Calculated properties

compound  case  method  remark  result
amorphous HfO2 with 6.7 OH per nm²  reaction SiH3Cl → SiH3* + Cl*, 1.19 nm² cell, gas at 10 Pa  transition-state theory on HSE06-D3(BJ)//r²SCAN+rVV10  r2SCAN+rVV10 missed its lab check on sticking probabilities; a lower path may exist; an adduct forms first, over the path's highest saddle; one patch of a glass that a learned potential made  activation energy of the reaction from the adsorbed state, from the local Arrhenius slope at 250 °C 0.04 eV; decadic logarithm of the rate coefficient in s⁻¹ for reaction out of the adsorbed state at 250 °C 12.0; log10 of the one-way (forward) rate per site in s⁻¹ at 250 °C, with no reverse reaction 4.2
clean (110) surface of tungsten  MoCl5 adsorbed on a full inhibitor layer of butylsilane (bound by SiH3(nBu) → SiC4H11* + ½ H2; 4.7 per nm²), 1.48 nm² cell  transition-state theory on r²SCAN+rVV10  not checked against measurements; the adsorbed precursor is ionized, so this holds only at about one per cell; with estimated vibrations  Arrhenius activation energy for molecular desorption (400 °C) 1.14 eV; log10 of the desorption prefactor of the molecularly adsorbed species in s⁻¹ at 400 °C 16.8; lg(k<sub>des</sub>/s⁻¹), molecular desorption, T = 250 °C 5.8; lg(k<sub>des</sub>/s⁻¹), molecular desorption, T = 400 °C 8.3; lg(k<sub>des</sub>/s⁻¹), molecular desorption, T = 550 °C 9.8
clean (110) surface of molybdenum  H2O adsorbed on a full inhibitor layer of pyridine (bound by pyridine → C5H4N* + ½ H2; 4.6 per nm²), 1.54 nm² cell  r²SCAN+rVV10  -  shortest adsorbate–surface H–C distance (H of the adsorbate, C of the surface) 2.21 Å; sum of the Bader net atomic charges over the adsorbed molecule -0.04 e
dried amorphous SiO2, with strained, exposed Si and 1.4 free OH per nm²  methoxo(methyl)bis(methylcyclopentadienyl)hafnium adsorbed, 1.45 nm² cell, gas at 10 Pa  transition-state theory on ωB97M-V//r²SCAN+rVV10  not checked against measurements; one patch of a glass that a learned potential made; the slab has a lower form  log10 θ<sub>eq</sub> of the intact molecule at 250 °C, neglecting reactions 0.0
Co native oxide surface model: wurtzite CoO(0001), 5.7 OH/nm², all bridging  bis(ethylcyclopentadienyl)ruthenium adsorbed on a full inhibitor layer of butylphosphonic acid (bound by BuPO3H2 → PC4H10O3* + H*; 2.8 per nm²), 1.40 nm² cell, gas at 10 Pa  transition-state theory on HSE06-D3(BJ)//r²SCAN+rVV10  not checked against measurements; with estimated vibrations  log10 θ<sub>eq</sub> of the intact molecule at 250 °C, neglecting reactions -5.9
bare Cu(111)  reaction HfCp2Me2 → Hf(C5H5)2Me* + Me* (HfCp2Me2 = bis(cyclopentadienyl)dimethylhafnium) at a full inhibitor layer of 3-hexyne (bound by hexyne → C6H9* + ½ H2; 2.7 per nm²), 1.48 nm² cell  optB88-vdW//r²SCAN+rVV10  not checked against measurements; a product has no bond to the surface, and might desorb; the inhibitors move aside, over an unknown barrier  ΔE<sub>rxn</sub> (separated reactants → adsorbed products) 0.87 eV
amorphous Si3N4 with 4.3 NH2 and 4.3 NH per nm², carrying the product of CoCp(CO)2 → Co(C5H5)(CO)* + CO  reaction Co(C5H5)(CO)* + H2 → CoH(C5H5)(CO)* + H* (with that H on an atom that held the fragment), 1.16 nm² cell, gas at 10 Pa  transition-state theory on rev-vdW-DF2//r²SCAN+rVV10  not checked against measurements; a spin crossing wasn't calculated; from a constrained structure, not a true saddle; its edge-sharing tetrahedra may be unusually reactive; its electronic state is in doubt; one patch of a glass that a learned potential made; the precursor's own reaction is doubtful; the slab has a lower form; with estimated vibrations  decadic logarithm of the rate coefficient in s⁻¹ for reaction out of the adsorbed state at 250 °C 3.5
pristine TiN(100)  hydridodimethylaluminium adsorbed on a full inhibitor layer of butanethiol (bound by BuSH → C4H9S* + ½ H2; 5.6 per nm²), 1.78 nm² cell  r²SCAN+rVV10  not checked against measurements; its electronic state is in doubt; the reference layer relaxed to a lower form  adsorption energy for molecular (undissociated) adsorption, negative if favorable -0.37 eV
Si(110), with one H on each top Si atom  reaction Si-H* + Si3H8 → Si-SiH3* + SiH3(SiH3), 1.25 nm² cell  HSE06-D3(BJ)//r²SCAN+rVV10  r2SCAN+rVV10 missed its lab check on barriers  activation energy from the adsorbed state 2.37 eV; ΔE<sub>TS</sub> (vs. separated reactants) 1.87 eV
clean (0001) surface of cobalt  reaction Ru(tmm)(CO)3 → C7H5O3Ru* + H* (by C-H scission; Ru(tmm)(CO)3 = tricarbonyl(trimethylenemethane)ruthenium) at a full inhibitor layer of butanal (bound by butanal → C4H7O* + ½ H2; 6.1 per nm²), less one molecule per cell,, 1.47 nm² cell  rev-vdW-DF2//r²SCAN+rVV10  not checked against measurements; an unconfirmed saddle; the inhibitors move aside, over an unknown barrier; the reference layer relaxed to a lower form; the top may be a constrained point on the way into the layer  ΔE<sub>TS</sub> (vs. separated reactants) 1.79 eV; activation energy from the adsorbed state 2.12 eV; ΔE<sub>TS</sub>, inhibited minus uninhibited surface, each at its best site 3.98 eV
amorphous MoO3 with 4.1 OH per nm² (a model of molybdenum's native oxide)  reaction O-H* + MoCl5 → O-MoCl4* + HCl at a full inhibitor layer of acetic acid (bound by AcOH + OH* → C2H3O2* + H2O; 4.1 per nm²), less one molecule per cell,, 1.46 nm² cell, gas at 10 Pa  transition-state theory on optB88-vdW//r²SCAN+rVV10  not checked against measurements; a structure isn't fully relaxed; from a constrained structure, not a true saddle; one patch of a glass that a learned potential made; the products lie above the transition state; the reference layer relaxed to a lower form; with estimated vibrations  log10 of the reactive sticking coefficient at 400 °C -0.7
hydroxylated (0001) surface of hexagonal La<sub>2</sub>O<sub>3</sub> with 10.0 OH groups per nm²  (cyclopentadienyl)tris(dimethylamido)hafnium adsorbed, 1.20 nm² cell  transition-state theory on optB88-vdW//r²SCAN+rVV10  not checked against measurements; includes a rearrangement of the surface; the slab has a lower form; the surface has many forms, and lower ones may exist  Arrhenius activation energy for molecular desorption (250 °C) 1.29 eV; lg(k<sub>des</sub>/s⁻¹), molecular desorption, T = 150 °C 7.6; lg(k<sub>des</sub>/s⁻¹), molecular desorption, T = 250 °C 10.6; lg(k<sub>des</sub>/s⁻¹), molecular desorption, T = 350 °C 12.6
bare a-Al<sub>2</sub>O<sub>3</sub>  bis(ethylbenzene)molybdenum adsorbed, 1.11 nm² cell  optB88-vdW//r²SCAN+rVV10  not checked against measurements; crowded by its periodic images; includes a rearrangement of the surface; one patch of a glass that a learned potential made  adsorption energy for molecular (undissociated) adsorption, negative if favorable -2.00 eV
pristine TiC(100)  reaction [C4H9S]* + Ru(EtCp)2 → EtCp* + [C4H9S]Ru(EtCp) (Ru(EtCp)2 = bis(ethylcyclopentadienyl)ruthenium) at a full inhibitor layer of butanethiol (bound by BuSH → C4H9S* + H*; 2.5 per nm²), 1.21 nm² cell  optB88-vdW//r²SCAN+rVV10  not checked against measurements; from a constrained structure, not a true saddle  ΔE<sub>TS</sub> (vs. separated reactants) 2.03 eV; activation energy from the adsorbed state 3.32 eV
clean (0001) surface of ruthenium  reaction Ir(acac)3 → Ir(acac)2* + acac* (Ir(acac)3 = tris(acetylacetonato)iridium), 1.57 nm² cell  r²SCAN+rVV10  this method missed its lab check on barriers; crowded by its periodic images; the adsorbed molecule has a nearly broken bond  activation energy from the adsorbed state 1.42 eV
hydroxylated w-ZnO(0001) with 5.6 bridging OH nm⁻²  reaction MoCl5 → MoCl4* + Cl* at a full inhibitor layer of aniline (bound by aniline + OH* → C6H6N* + H2O; 4.9 per nm²), less one molecule per cell,, 1.44 nm² cell, gas at 10 Pa  transition-state theory on HSE06-D3(BJ)//r²SCAN+rVV10  not checked against measurements; from a constrained structure, not a true saddle; in the adsorbed product the ligand only bridges to the surface; its electronic state is in doubt; other bonds change too; the inhibitors move aside, over an unknown barrier; the polar slab has an unscreened field; the top may be a constrained point on the way into the layer; the top of the way in, as none of the reaction's own was located; with estimated vibrations  log10(k_−1/s⁻¹) for the reverse step at 400 °C 9.0
distorted bare cubic TaN(100) surface  reaction MoOF4 → MoF4* + O*, 1.54 nm² cell  optB88-vdW//r²SCAN+rVV10  not checked against measurements; a structure isn't fully relaxed; its electronic state is in doubt; other bonds change too; the ideal slab's distortion is peculiar to this cell  ΔE<sub>rxn</sub> (separated reactants → adsorbed products) -6.46 eV
hydroxylated monoclinic ZrO<sub>2</sub>(-111), with 4.5 bridging OH per nm², carrying the product of O-H* + MoOF<sub>4</sub> → O-MoOF<sub>3</sub>* + HF  reaction MoOF3* + H2 → MoHOF2* + HF, 1.33 nm² cell, gas at 10 Pa  transition-state theory on HSE06-D3(BJ)//r²SCAN+rVV10  not checked against measurements  Arrhenius-form activation energy for release of the gaseous product from the surface at 250 °C 0.36 eV; log10 k<sub>des</sub> (k<sub>des</sub> in s⁻¹) for the gaseous product at 250 °C 11.8
bare CoSi<sub>2</sub>(111) slab with a Si-Co-Si top trilayer  reaction Hf(NMe2)4 → C8H23HfN4* + H* (by C-H scission; Hf(NMe2)4 = tetrakis(dimethylamido)hafnium) at a full inhibitor layer of butanethiol (bound by BuSH → C4H9S* + H*; 3.6 per nm²), 1.10 nm² cell  rev-vdW-DF2//r²SCAN+rVV10  not checked against measurements; from a constrained structure, not a true saddle  ΔE<sub>TS</sub> (vs. separated reactants) 1.38 eV; activation energy from the adsorbed state 2.12 eV; ΔE<sub>TS</sub>, inhibited minus uninhibited surface, each at its best site 3.30 eV
Si<sub>0.5</sub>Ge<sub>0.5</sub>(100):OH,H with OH on Si and H on Ge in each dimer, alternating sides along the row  reaction MoF6 → MoF6* (in which the surface's Si-Ge bond parts), 1.22 nm² cell  r²SCAN+rVV10  not checked against measurements; one random arrangement of the alloy; other bonds change too; the path was followed in a higher electronic state  ΔE<sub>rxn</sub> (separated reactants → adsorbed products) -2.17 eV
OH-terminated disordered RuO<sub>2</sub> layer on Ru(0001) at 3.8 OH/nm², modelling native ruthenium oxide  reaction O-H* + Ti(NMe2)4 → O-Ti(NMe2)3* + HNMe2 (Ti(NMe2)4 = tetrakis(dimethylamido)titanium), 1.57 nm² cell  r²SCAN+rVV10  a structure isn't fully relaxed; one patch of a glass that a learned potential made  Bader net atomic charge of the reacting H at the saddle point 0.59 e; Bader net atomic charge of the reacting Ti at the saddle point 2.06 e; Bader net atomic charge of the reacting N at the saddle point -1.15 e
clean WC(0001) (W-terminated)  reaction HfCl4 → HfCl3* + Cl* at a full inhibitor layer of (dimethylamino)trimethylsilane (bound by SiMe3(NMe2) → SiC4H12N* + CH3*; 1.1 per nm²), 0.88 nm² cell, gas at 10 Pa  transition-state theory on rev-vdW-DF2//r²SCAN+rVV10  not checked against measurements; with estimated vibrations  activation energy of the reaction from the adsorbed state, from the local Arrhenius slope at 250 °C 0.13 eV; decadic logarithm of the rate coefficient in s⁻¹ for reaction out of the adsorbed state at 250 °C 11.8; log10(k_−1/s⁻¹) for the reverse step at 250 °C 12.4; log10 of the one-way (forward) rate per site in s⁻¹ at 250 °C, with no reverse reaction 4.1
amorphous Ta2O5 with 4.7 OH per nm², carrying the product of Ru(PhEt)(Et-chd) → RuC8H12* + C8H10* (and then C8H10 leaves to the gas)  reaction Ru(Et-chd)* + H2 → Ru(H2)* + Et-chd (with the co-reactant's H-H bond parted), 1.27 nm² cell, gas at 10 Pa  transition-state theory on HSE06-D3(BJ)//r²SCAN+rVV10  not checked against measurements; a barrierless path may exist; a higher saddle may lie on the way; a lower path may exist; one patch of a glass that a learned potential made; the precursor's own reaction is doubtful; the slab has a lower form  log10 of the reactive sticking coefficient at 250 °C -12.6
Cu<sub>2</sub>O(100) with a bridging OH density of 5.6 nm⁻², as a model of the native oxide on Cu  tetrakis(dimethylamido)hafnium adsorbed on a full inhibitor layer of acetylacetone (enol) (bound by Hacac + OH* → C5H7O2* + H2O; 2.8 per nm²), less one molecule per cell,, 1.43 nm² cell  r²SCAN+rVV10  not checked against measurements  adsorption energy for molecular (undissociated) adsorption, negative if favorable -1.03 eV